Computed values

r2SCAN molecular dynamics predicts that the recoil ejection of AlO from the surface of O/Al(111) at a coverage of 1.2 atoms/nm² (kick along the outward normal to the group AlO as a whole with ligands that it shared with its neighbours, which has 9 Al-Al and 2 O-Al bonds to the surface and whose Al lies 0.76 Å below the highest atom, 0.83 nm² cell at 0 K, one trajectory after a recoil of 11.1 eV) has a vertical displacement of AlO at 7.67 fs of 0.530 Å, a vertical displacement of AlO at 15.41 fs of 1.04 Å, a vertical displacement of AlO at 23.23 fs of 1.51 Å, a vertical displacement of AlO at 32.59 fs of 2.02 Å, a vertical displacement of AlO at 42.27 fs of 2.51 Å and a vertical displacement of AlO at 53.71 fs of 3.03 Å.